[rev-vdW-DF2] AlMe3 adsorbed on bare W(110), coverage 0.88 per nm², reacted: split into AlCH3 (on W) and 2 × CH3 (on W), 2 Al-C bonds opened (remark: the same calculation in r2SCAN+rVV10 missed its lab check; counts from the monomer, though the vapour can be largely dimers; other products may be lower): reactive adsorption energy from the gas (negative if exothermic) = -3.29 eV
[HSE06-D3//r2SCAN+rVV10] XeF2 adsorbed on α-cristobalite SiO2(101) with 4.9 Si-CH3 per nm², coverage 0.61 per nm², reacted: split into XeCH3F (with CH3 from the surface, unbound) and F (on Si), 1 Xe-F bond opened (remark: not checked against measurements; other products may be lower): reactive adsorption energy from the gas (negative if exothermic) = -2.14 eV